LDA on r2SCAN+rVV10 geometries predicts that an M-phase (P21/c) HfO$_{2}$ ($\bar{1}$01) film with 8 layers of metal ions and vacuum on both sides (1 O replaced by NH on each surface per 35 Å² cell) (remark: not checked against measurements; sensitive to the arrangement of H) has an unsigned vacuum potential jump ΔV$_{vac}$ between opposite faces of 0.00 eV. r2SCAN on r2SCAN+rVV10 geometries gives a free-standing ZrO$_{2}$ slab (parent phase: polar orthorhombic Pca21, orientation: (110), cation layers: 8) (polar along c, each face carrying 1 HCl per 37 Å² surface cell) (remark: not checked against measurements; sensitive to the arrangement of H) an unsigned vacuum potential jump ΔV$_{vac}$ between opposite faces of 0.00 eV. r2SCAN+rVV10 gives a freestanding Hf$_{0.5}$Zr$_{0.5}$O$_{2}$ membrane with (112) faces and 8 cation layers, derived from the tetragonal P42/nmc polymorph (cations ordered in alternating Hf and Zr planes, 3 HCl added to each face of the 37 Å² surface cell, Miller indices for a 3.6 × 3.6 × 5.2 Å cell) (remark: not checked against measurements; it may have no barrier to the lower form; sensitive to the arrangement of H; only metastable) an unsigned vacuum potential jump ΔV$_{vac}$ between opposite faces of 0.02 eV.